Calculated properties

compound	symmetry	system	theory	remark	result
1T-SiTe2	P-3m1	-	LDA	-	density of states N(E) averaged over approximately EF ± 0.2 eV 0.480 states/eV per atom; average Fermi velocity 5.270 10⁵ m/s
Sb3Se4	R-3m	-3.6% uniaxial strain along [11-20], other dimensions held	HSE06+D3(BJ)	-	density of states N(E) averaged over approximately EF ± 0.2 eV 0.289 states/eV per atom
KVF2Cl2	P4/mmm	-	vdW-DF-cx	-	density of states N(E) averaged over approximately EF ± 0.2 eV 0.526 states/eV per atom; degree of spin polarisation around EF 100 %; largest local magnetic moment (spin contribution) 1.847 μB
Cd3PtGa3Ge2	P-62m	at 9 GPa	MS-B86bl	doubtful	density of states N(E) averaged over approximately EF ± 0.2 eV 0.385 states/eV per atom
Ba2ZnAl	Imm2	-	HSE12s+SOC	doubtful	density of states N(E) averaged over approximately EF ± 0.2 eV 0.703 states/eV per atom
MgTaCo2	Fm-3m	fixed MgZrCo2 cell	GGA-PBEsol	-	density of states N(E) averaged over approximately EF ± 0.2 eV 0.529 states/eV per atom; average Fermi velocity 3.354 10⁵ m/s; degree of spin polarisation around EF 62.52 %; VRH shear modulus G 74.21 GPa; Young's modulus E in the Hill approximation 188.8 GPa; elastic stiffness coefficient c11 225.5 GPa
scandium digermanide (ScGe2)	Cmcm	-1.6% (001) biaxial strain	TM	-	density of states N(E) averaged over approximately EF ± 0.2 eV 0.375 states/eV per atom
Sn2Si4GeC	Pm	+1.12% shear strain between [001] and [010]	GGA-PBEsol	-	density of states N(E) averaged over approximately EF ± 0.2 eV 0.132 states/eV per atom; ΔE vs. the undeformed cell 0.367 meV atom⁻¹; shear stress 0.523 GPa